Calculated properties

Pb2Sn2S3Te [Pmm2] was studied in BEEF-vdW, where its atomic volume equals 29.5 Å3/atom. ZnNiO2 [R3m] (two-up, two-down spin sequence) was studied in PBEsol, where its total magnetic moment per atom equals 0.00 μB per atom. ordered Si0.5Ge0.5 [P-6m2] ((10-10) in-plane biaxial strain of +1.5%) was studied in PBEsol, where its min. optical phonon freq. at Γ (imag. as negative) equals 61.25 1/cm. PbGe4Se5 [Immm] was studied in SevenNet-l3i5 (machine-learned potential) (remark: without LO-TO splitting), where its maximum zone-center phonon frequency (no LO-TO splitting) equals 178 1/cm. Within rev-vdW-DF2, Co3Si [Pm-3m] is found to have a total magnetic moment per atom of 0.24 μB per atom. Co4CdIn3 [P4/mmm] (keeping the Co4ZnIn3 lattice) was studied in PBEsol+SOC, where its average DOS within approximately ±0.2 eV of the Fermi level equals 0.587 states/eV per atom. Within r²SCAN, Hg2Be4Se3Te3 [P3m1] is found to have an atomic volume of 23.8 Å3/atom. Within PET-OMat-S (machine-learned potential), Cu2NiSn [P4/nmm] is found to have a min. optical phonon freq. at Γ (imag. as negative) of 91.27 1/cm.